Calculated properties

rev-vdW-DF2//r2SCAN+rVV10 gives the reaction Si-H* + SiH3(NSi2H6) → Si-NSi2H6* + SiH4 (ligand's swap with surface hydrogen) on H-terminated Si(100)-(2×1) with one H per dimer atom (1.18 nm² supercell) (remark: not checked against measurements) an E_ads before reaction (negative = bound) of -0.48 eV, a reaction energy from separated reactants to separated products of -0.22 eV, a ΔE (separated reactants → adsorbed products, before desorption) of -0.39 eV and an energy cost of releasing the product molecule from the surface into the gas phase of 0.17 eV.

rev-vdW-DF2//r2SCAN+rVV10 gives the reaction O-ZrCl3* + H2O → O-ZrCl2(OH)* + HCl (co-reactant's ligand exchange; following O-H* + ZrCl4 → O-ZrCl3* + HCl; the grafted Zr is bonded to one O and one OH of the surface) on silanol-terminated SiO2(101) in the α-cristobalite structure, αOH = 4.9 OH/nm² (single silanols only) (1.63 nm² surface cell) (remark: not checked against measurements) a reactant adsorption energy (negative if bound) of -0.90 eV, a reaction energy from separated reactants to separated products of 0.24 eV, a reaction energy ΔE, separated reactants → adsorbed products (before desorption) of 0.02 eV and an E_des (product) of 0.22 eV.